Simulation summary

NaTaAs₂ (I4̄2d) by HSE => lowest optical phonon at the zone centre (negative if imaginary) 39.75 cm⁻¹
NaFeS₃ (R3̄), -1% (0001) biaxial strain by PET-MAD-S 1.6 (machine-learned potential) (remark: doubtful: it relaxed to a cell whose proportions differ from the given one's by over 8%) => energy relative to the unstrained cell 0.823 meV/atom, mean in-plane stress, positive in tension -0.607 GPa
Be₂Zn₃SSe₄ (R3m), under 2 GPa by HSE => calculated band gap 3.1 eV
BaAu₂Sn₂ (I4/mmm) by HSE => lowest optical phonon at the zone centre (negative if imaginary) 46.17 cm⁻¹
CoPt₂Ni₂ (I4mm) by r²SCAN => lowest optical phonon at the zone centre (negative if imaginary) 54.53 cm⁻¹
Cs₂NaInI₄ (P2/m), +2% (001) biaxial strain by r²SCAN => energy relative to the unstrained cell 1.550 meV/atom, mean in-plane stress, positive in tension 0.255 GPa
Bi₂In₂S₅O (P1), -1.5% (010) biaxial strain by CHGNet 0.3.0 (machine-learned potential) => volume 24 Å³ per atom
Ba2STe (P4/mmm) by MS0 => energy relative to the R-3m structure 58.49 meV/atom
AgCu₈ (I4/mmm), +2.4% (001) biaxial strain by HSEsol => volume 12 Å³ per atom
ordered CdS₀.₂Te₀.₈ (R3m), +1.6% [11̄00] uniaxial strain by GGA-PBEsol => calculated smallest direct gap 0.229 eV
Ni₂Sn₃ (P3̄m1), lattice parameters set to Ni₂In₃ values by PBEsol+DMFT => largest lasting moment of a d shell in the paramagnet 0.037 μB, largest instantaneous moment of a d shell 0.923 μB, mass enhancement of the quasiparticles 1.125
sodium monouranate (I4/mmm) by HSE => calculated band gap 4.1 eV